compound, case, functional, remark, result
Mn at the Σ3 (111)[1-10] symmetric tilt grain boundary (coherent twin) in fcc Rh, "substituting for Rh, 3.2 solute atoms per nm²", LDA + Landauer transport, the same calculation in r2SCAN missed its lab check on pure metals' clean boundaries; what a magnetic solute adds depends strongly on the functional; may not be converged, specific resistance added to the clean boundary's 0.0913 fΩ m²; specific resistance 0.169 fΩ m²; mean electron reflection probability 27.1 %; Landauer conductance per area 1.607 ×10¹⁵ S/m²
a-TiO2 slab with 4.1 surface OH per nm², "reaction O-H* + Ru(EtCp)2 → O-Ru(EtCp)* + EtCpH (Ru(EtCp)2 = bis(ethylcyclopentadienyl)ruthenium) at a full inhibitor layer of acetylacetone (enol) (bound by Hacac + OH* → C5H7O2* + H2O; 2.0 per nm²), less one molecule per cell,, 1.46 nm² surface unit cell, gas-phase pressure of 10 Pa", transition-state theory on rev-vdW-DF2//r2SCAN+rVV10, not checked against measurements; one patch of a glass that a learned potential made; with estimated vibrations, Arrhenius activation energy of the reaction from the adsorbed state (250 °C) 2.32 eV; log10 of the rate constant of the reaction from the adsorbed state in s⁻¹ (250 °C) -9.6; log10 of the reverse rate constant in s⁻¹ (250 °C) 1.7; Arrhenius activation energy of desorption of the gaseous product (250 °C) 0.89 eV; log10 of the rate constant of desorption of the gaseous product in s⁻¹ (250 °C) 9.7; log10 of the reaction probability per collision (250 °C) -20.7